r²SCAN+rVV10 predicts that a neutral Se-on-S antisite (SeS) in Mo1 S1 Se1 (space group P$\bar{6}$m2) (relative to the pure elements, supercell of 24 atoms) (remark: doubtful: it includes the strain energy of another functional's geometry) has a formation enthalpy of 0.5 eV.
optB88-vdW predicts that a neutral Hf-site vacancy (VHf) in Al3 Hf1 (space group C2/m) (32-atom host supercell, Al-rich regime) (remark: doubtful: it includes the strain energy of another functional's geometry) has a formation enthalpy of 0.2 eV.
SevenNet-0+D3(BJ) (machine-learned potential) gives a neutral As-site vacancy (VAs) (next to 2 Al and 2 In) in Al1 As3 Ga1 In1 (space group Imm2) (relative to the pure elements, supercell of 30 atoms) a formation enthalpy of 2.2 eV.
DFT (PBE) gives a neutral P-site vacancy (VP) (next to 3 Al and 1 In) in Al1 In2 P3 (space group P3m1) (relative to the pure elements, supercell of 24 atoms) (remark: doubtful) a formation enthalpy of 3.4 eV.